monoclinic SnGeSi10 (Cm); DFT-PBEsol; distance from silicon to the closest atom in its first coordination shell: 2.343 Å; longest Si bond length in the first coordination shell: 2.546 Å
monoclinic SnSi3O8 (C2); DFT-PBEsol; distance from silicon to the closest atom in its first coordination shell: 1.618 Å; longest Si bond length in the first coordination shell: 1.635 Å
monoclinic Ni2Zr2Ge3Si (Pm); DFT (LDA); distance from silicon to the closest atom in its first coordination shell: 2.326 Å; longest Si bond length in the first coordination shell: 2.797 Å
monoclinic HfSiO4 (P2); DFT-r2SCAN; distance from silicon to the closest atom in its first coordination shell: 1.615 Å; longest Si bond length in the first coordination shell: 1.629 Å
monoclinic Co5Pd3Si8 (Cm); DFT-PBE; distance from silicon to the closest atom in its first coordination shell: 2.231 Å; longest Si bond length in the first coordination shell: 2.696 Å